| crystal | symmetry | system | experiment | method | remark | result |
|---|---|---|---|---|---|---|
| Cs2InH4F | P4/mmm | - | - | mTASK | - | direction-averaged hole mass m_h (harmonic mean) 1.513 m₀ |
| Cd₄MgHgBe₂Te₈ | Imm2 | +2.4% shear strain between [001] and [010] | - | DFT (PBEsol) | - | direction-averaged hole mass m_h (harmonic mean) 0.201 m₀; energy relative to the unstrained structure 1.285 meV atom⁻¹; σ_shear 0.557 GPa |
| MgAg₂SnTe₃Se | Ama2 | - | - | DFT (r2SCAN) | doubtful: the gap is so narrow that the bands may be inverted | direction-averaged hole mass m_h (harmonic mean) 0.175 m₀ |
| PbZn₄S₃Se₂ | R3m | - | - | HLE17 | - | direction-averaged hole mass m_h (harmonic mean) 0.634 m₀ |
| SiO2 | Cc | - | - | DFT (PBEsol) | doubtful | direction-averaged hole mass m_h (harmonic mean) 2.513 m₀ |
| ZnTe | - | +1.12% shear strain between [110] and [001] | unstrained ZnTe (zincblende, F-43m): hole mass 0.65 m_e (300 K) | DFT (r2SCAN) | - | direction-averaged hole mass m_h (harmonic mean) 0.226 m₀; energy relative to the unstrained structure 0.394 meV atom⁻¹; σ_shear 0.388 GPa |
| Cu3AgNb4O12 | P1 | - | - | DFT (r2SCAN) | doubtful | direction-averaged hole mass m_h (harmonic mean) 2.610 m₀ |
| Be₂Zn₂STe₃ | Pmm2 | at 2 GPa | - | DFT-LDA | - | direction-averaged hole mass m_h (harmonic mean) 0.281 m₀ |